PBEsol+DMFT predicts that C10H2CuF12O4 in P-1 (at 1 GPa) has a largest long-lived d-shell local moment in the paramagnetic state of 0.831 μ_B and a largest instantaneous d-shell moment m_inst of 0.932 μ_B.